Simulation summary

| formula | space group | case | theory | remark | result |
|---|---|---|---|---|---|
| α-cristobalite SiO2(101) surface with 4.9 single silanol groups per nm² | - | N atom (in a molecule with no bond to the surface; bonded to N and 2 C; accepting an H bond from O) of intact adsorbed Me2NNH2, coverage 0.61 per nm² | r²SCAN ΔSCF on r²SCAN+rVV10 geometries | not checked against measurements | core-level N 1s binding-energy shift (relative to N bonded to N and 2 C in gaseous Me2NNH2) 0.99 eV; initial-state part of the N 1s shift (relative to N bonded to N and 2 C in gaseous Me2NNH2) 1.81 eV; final-state (screening) part of the N 1s shift (relative to N bonded to N and 2 C in gaseous Me2NNH2) -0.82 eV |
| bixbyite indium sesquioxide | No. 206 | Mg_In center, on the In site with 6 O neighbours at a mean 2.19 Å, net spin 1 μB at charge 0 and 0 μB at charge -1, in a metastable form at charge -1 | r²SCAN | the same atoms are lower as another defect; the host also self-traps holes; from an extrapolated curve; such barriers missed their lab check, and real ones can be far lower | classical barrier to hole trapping by the defect in charge state -1, from configuration-coordinate curves 0.02 eV; ΔE_b for h⁺ capture (Marcus), initial charge state -1 0.06 eV |
| amorphous In-Zn mixed oxide with a molar In-to-Zn ratio of 1:5 | - | O atom (bonded to 1 In and 3 Zn; 2.97 Å from the defect) at an O vacancy holding two H (charge +2; as one H on metal and a hydroxyl; the missing O was bonded to 4 Zn; nearest metals Zn at 1.7 Å, Zn at 2.0 Å, Zn at 2.2 Å, Zn at 2.6 Å and In at 3.1 Å) | r²SCAN | such values missed their lab check; a learned potential made the glass; includes a lasting rearrangement of the glass | oxygen-17 quadrupolar coupling C_Q -1.63 MHz; quadrupolar asymmetry 0.50 |
| CH3N(CH)CH2* on Pt(111) | - | - | r²SCAN+rVV10//rev-vdW-DF2 | the same calculation in rev-vdW-DF2 missed its lab check | formation energy relative to CH4(g), NH3(g) and H2(g) 2.39 eV |
| amorphous In-Ga mixed oxide with a molar In-to-Ga ratio of 1:2 | - | Ga atom (bonded to 5 O; 3.54 Å from the defect) at an O vacancy (charge 0; the missing O was bonded to 3 Ga; nearest metals Ga at 1.6 Å, Ga at 1.7 Å, Ga at 2.3 Å, Ga at 2.9 Å and Ga at 3.1 Å) | r²SCAN | such values missed their lab check; a learned potential made the glass | C_Q (e²qQ/h) of ⁷¹Ga 13.7 MHz; quadrupolar asymmetry 0.12 |
| boron-doped amorphous silica (4 B per 15 Si, Si30B8O72 supercell) | - | reaction Si-O + HCl → Si-Cl + H-O of one molecule with one Si-O bond, at one 1.62 Å bond picked for a low transition state, with the attacked Si bonded to 4 O, and the leaving O to 1 B and 1 Si at an angle of 136° to the bond | r²SCAN+rVV10 | this method missed its lab check on reaction energies; the glass is a bond-switching model | reaction energy relative to the gas-phase molecule and the pristine glass (negative = exothermic) 0.05 eV |
| sapphire (aluminium oxide) | - | (Cl_O–Ga_Al) defect complex, charge +2, spin 1/2, about C1 symmetry, nucleus: Cl with 3 Al at 2.14 to 2.27 Å and 1 Ga at 2.33 Å, part of the defect, 2.76 Å from the atom with the most spin | PBEsol on HSE06 geometries | the isotropic part lacks core polarization; in a test radical the isotropic part was over 25% off the all-electron value | isotropic part of the ³⁵Cl hyperfine interaction -0.25 MHz; anisotropic ³⁵Cl hyperfine parameter b (A∥ = a + 2b) 2.31 MHz |
| the reaction Rh(C2H4)2(acac)* → Rh(C2H4)2* + acac* on Rh(111) precovered with 11.4 Al per nm² | - | 1.57 nm² cell, acac: acetylacetonate | harmonic transition-state theory on rev-vdW-DF2 | this method missed its lab check on clean surfaces' barriers; the surface itself rearranges; it may split as it lands; the layer has a lower arrangement that the search missed; the search may have missed a lower arrangement of the layer; may be too fast, as any rise to the separated fragments isn't counted | lg(k_fwd/s⁻¹) at 200 °C 8.1; lg(k_fwd/s⁻¹) at 300 °C 9.1; lg(k_fwd/s⁻¹) at 400 °C 9.8 |